* KLiNb₂O₆ in R3, rhombohedral: DFT-r2SCAN (remark: doubtful: the cell and its end members may not have kept one structure) alloy formation enthalpy from the R3c parent compounds LiNbO₃ and KNbO₃ 58.78 meV per atom